Computed values

| compound | system | theory | remark | ΔQ (0/-2) [amu^½ Å] |
|---|---|---|---|---|
| Si-site vacancy close to the SiO2/4H-SiC interface, model 3 with SiO2 on both polar faces | 0.6 Å into 4H-SiC from interface 1, the Si face (0001) against SiO2, site bonded to 3 C + 1 O | HSE | one site in one model; the defect moves or rebonds away from this site; includes a wider rearrangement of the stack; this method missed its lab check; includes rebonding | 19.0 |